Within ωB97M-V/SMD//B3LYP-D4 with no outer waters, [Sc(SO4)(OH)(H2O)5] (solvent: water) (pentagonal bipyramidal, singlet, ligand bound by 1 sulfuryl O; ligand, in any protonation state: sulfate) is found to have an IAO partial charge of Sc of 1.37 e, a SO4 ligand group charge from intrinsic atomic orbital analysis of -1.52 e, an average IAO charge per water ligand of 0.13 e, a hydroxo ligand charge q(OH) from IAO population analysis of -0.50 e and a most positive H atomic charge (IAO) of 0.434 e.